DFT results

monoclinic Ga2TiHf3Si4 (Cm) was studied in PBEsol, where its energy of formation equals -0.63 eV/atom.
A vanadium-for-Ru substitution in B2 ruthenium aluminide (Pm-3m) (substitution level 1/16) was studied in r2SCAN, where its lattice constant a equals 2.988 Å and its change in volume per atom equals 0.610 %.